Calculated properties

LDA gives MnPd2Ga in I4/mmm a net spin moment of 0.98 μB/atom. N12 gives Br<sub>5</sub>CaTi in C2/c a net spin moment of 0.14 μB/atom. PBEsol+SOC gives Co<sub>5</sub>Si<sub>3</sub>U in P4/mmm (remark: doubtful) a net spin moment of 0.39 μB/atom. PBEsol gives Gd3S2F4 in I4/mmm (-3% uniaxial strain along [001]) a net spin moment of 2.26 μB/atom. PBEsol gives manganese tetraboride in Immm (spins up-up-down) a net spin moment of 0.03 μB/atom. PBEsol gives CoPdRu<sub>2</sub> in P4/mmm (remark: doubtful) a net spin moment of 0.28 μB/atom. PBEsol+U predicts that CrCuS<sub>3</sub>Sr in Cmcm (spins up-up-down) has a net spin moment of 0.17 μB/atom. PBEsol gives Mo<sub>2</sub>NiPdSi<sub>2</sub> in F-43m a net spin moment of 0.17 μB/atom. PBEsol+SOC gives O<sub>6</sub>UZr<sub>2</sub> in C2/m a net spin moment of 0.18 μB/atom. PBEsol gives Fe<sub>2</sub>InSi in P4/mmm (spins alternating (110) planes) a net spin moment of 0.00 μB/atom. N12 predicts that KMoO<sub>6</sub>Os in P-31c (remark: doubtful) has a net spin moment of 0.28 μB/atom. LAK predicts that GeRu<sub>2</sub> in P6<sub>3</sub>/mmc has a net spin moment of 0.52 μB/atom. LDA gives Ba2FeTaO6 in P4/mmm (on the lattice of Sr2FeTaO6) a net spin moment of 0.37 μB/atom. PBEsol gives Co<sub>2</sub>NiPd in P2<sub>1</sub>/m a net spin moment of 1.11 μB/atom. r²SCAN predicts that Cs2KV2F9 in P63/mmc has a net spin moment of 0.29 μB/atom. r²SCAN predicts that CaCoZn<sub>3</sub> in Pm-3m (on the lattice of BaCoZn3) has a net spin moment of 0.00 μB/atom. TASK predicts that Co<sub>7</sub>Cr in P4/mmm has a net spin moment of 1.88 μB/atom. PBEsol predicts that Fe2AgS4 in Fd-3m (remark: not the ground state) has a net spin moment of 0.34 μB/atom. HLE17 predicts that CuZrF6 in I4/m has a net spin moment of 0.13 μB/atom. r²SCAN predicts that CeAuGe in P63mc (-0.8% biaxial strain in the (11-20) plane) has a net spin moment of 0.33 μB/atom. PBEsol gives InMn<sub>4</sub>Zr in F-43m (spins tetrahedral) a net spin moment of 0.00 μB/atom. mBEEF gives Co<sub>2</sub>InMnN in P4/mmm (+1.6% uniaxial strain along [001]) a net spin moment of 1.03 μB/atom. PBEsol gives cobalt in Pm-3n a net spin moment of 1.68 μB/atom. When Co (P63/mmc) is measured, the saturation moment per atom is 1.7 μB (bulk). HSE06 gives vanadium(III) fluoride in Pm-3m (spins up-up-down-down) a net spin moment of 0.00 μB/atom. TASK gives Cl<sub>2</sub>CuH<sub>4</sub>O<sub>4</sub>Pb<sub>2</sub> in P4mm a net spin moment of 0.08 μB/atom. HSE06 predicts that Co<sub>2</sub>Gd<sub>3</sub>Zn in P4/mmm has a net spin moment of 3.90 μB/atom. r²SCAN gives Ti2Mn2Co2GaAl in P-4m2 (remark: doubtful) a net spin moment of 1.07 μB/atom. SOGGA gives CuMnNaSeTe in P3m1 a net spin moment of 0.99 μB/atom. r²SCAN+D3(BJ) gives HfSe<sub>6</sub>TiV in Cm (+1.5% uniaxial strain along [010]) a net spin moment of 0.14 μB/atom. HSE12 gives AlFe<sub>14</sub>Si in Cmmm a net spin moment of 2.38 μB/atom. PBEsol predicts that La<sub>2</sub>NiO<sub>6</sub>Pt in C2/m (spins up-up-down) has a net spin moment of 0.07 μB/atom. PBEsol gives Ag<sub>2</sub>Au<sub>3</sub>Co<sub>3</sub> in Pm a net spin moment of 0.00 μB/atom.